hydroxylated α-cristobalite SiO₂(101) (4.9 OH/nm², single silanols), etch step (*O)3SiH + HF(g) → (*O)3SiF + H2(g) (HF replacing H), A_cell = 1.63 nm²
functional: HSE06-D3(BJ)//r2SCAN+rVV10
calculated gap of the thin slab with its surface states (before the step): 7.72 eV
highest occupied level of the slab (before the step, relative to vacuum): -9.00 eV
lowest unoccupied level of the slab (before the step, relative to vacuum): -1.27 eV
calculated gap of the thin slab with its surface states (at the transition state): 7.81 eV
calculated gap of the thin slab with its surface states (after the step, with any gaseous product gone): 7.62 eV
highest occupied level of the slab (after the step, with any gaseous product gone, relative to vacuum): -9.04 eV

Si(100)-(2×1):H with one H per dimer atom, etch step (*Si)2(*SiH)SiH + NF2(g) → (*Si)2(*SiH)Si• + NHF2(g) (NF2• taking H), A_cell = 1.18 nm²
functional: HSE06-D3(BJ)//r2SCAN+rVV10
remark: its k-points omit Γ, so the gap may be too wide
calculated gap of the thin slab with its surface states (before the step): 2.12 eV
highest occupied level of the slab (before the step, relative to vacuum): -5.50 eV
lowest unoccupied level of the slab (before the step, relative to vacuum): -3.38 eV
calculated gap of the thin slab with its surface states (at the transition state): 1.46 eV
calculated gap of the thin slab with its surface states (after the step, with any gaseous product gone): 1.47 eV
highest occupied level of the slab (after the step, with any gaseous product gone, relative to vacuum): -5.28 eV

bare β-Si3N4(0001), etch step CHF3(g) → CHF (on 1 N) + 2 F (each on 1 Si), with the surface's Si-N parted (CHF3 breaking its C-F bond), 1.50 nm² cell
functional: r2SCAN+rVV10
remark: the surface is metastable, as it has a lower form
calculated gap of the thin slab with its surface states (with the products adsorbed): 1.85 eV

Si₀.₅Ge₀.₅(100)-2×1 with one H saturating the dangling bond of each dimer atom, etch step (*Ge)Si(OH)3 + H2O(g) → *GeH + Si(OH)4(g) (H2O breaking the last Si-Ge back bond; once the site has reacted with 2 H2O), at the Si atom initially coordinated to three O at 1.63, 1.64 and 1.64 Å and one Ge at 2.39 Å, breaking the 2.39 Å bond, 1.22 nm² supercell
functional: HSE06-D3(BJ)//r2SCAN+rVV10
remark: its k-points omit Γ, so the gap may be too wide; may include the relief of strain in an etched pit; one random arrangement of the alloy
calculated gap of the thin slab with its surface states (after the step, with any gaseous product gone): 2.21 eV
highest occupied level of the slab (after the step, with any gaseous product gone, relative to vacuum): -5.31 eV
lowest unoccupied level of the slab (after the step, with any gaseous product gone, relative to vacuum): -3.11 eV

Ge(100)-(2×1):F with one F per dimer atom, etch step (*Ge)2(*GeF)GeF + HF(g) → (*Ge)(*GeF)GeF2 + *GeH (HF breaking the Ge-Ge back bond), A_cell = 1.28 nm²
functional: HSE06-D3(BJ)//r2SCAN+rVV10
remark: its k-points omit Γ, so the gap may be too wide
calculated gap of the thin slab with its surface states (before the step): 1.74 eV
highest occupied level of the slab (before the step, relative to vacuum): -7.60 eV
lowest unoccupied level of the slab (before the step, relative to vacuum): -5.86 eV
calculated gap of the thin slab with its surface states (at the transition state): 1.63 eV
calculated gap of the thin slab with its surface states (with the products adsorbed): 1.75 eV

clean (10-10) facet of AlN, etch step Br2(g) → Br (on 1 Al and 1 N) + Br (on 1 Al) (Br2 breaking its Br-Br bond), A_cell = 0.93 nm²
functional: HSE06-D3(BJ)//r2SCAN+rVV10
calculated gap of the thin slab with its surface states (before the step): 3.89 eV
highest occupied level of the slab (before the step, relative to vacuum): -6.34 eV
lowest unoccupied level of the slab (before the step, relative to vacuum): -2.45 eV
calculated gap of the thin slab with its surface states (at the transition state): 3.24 eV
calculated gap of the thin slab with its surface states (with the products adsorbed): 3.13 eV

hydroxylated monoclinic HfO2(-111), with 2.3 terminal OH and 2.3 bridging OH per nm², reaction O-H* + AlCl3 → O-AlCl2* + HCl (first ligand exchange), 1.31 nm² cell
functional: HSE06-D3(BJ)//r2SCAN+rVV10
remark: other bonds change too; the saddle covers only part of the step; the saddle may be that of another motion
calculated gap of the thin slab with its surface states (at the transition state): 5.64 eV

fluorinated α-Al2O3(1-102), with 8.2 terminal F and 8.2 bridging F per nm², etch step *AlF3 + HCl(g) → *AlF3-Cl + H (on 1 O) (HCl splitting its H-Cl bond), 1.22 nm² cell
functional: HSE06-D3(BJ)//r2SCAN+rVV10
remark: the surface is metastable, as it has a lower form
calculated gap of the thin slab with its surface states (before the step): 7.52 eV
highest occupied level of the slab (before the step, relative to vacuum): -12.47 eV
lowest unoccupied level of the slab (before the step, relative to vacuum): -4.95 eV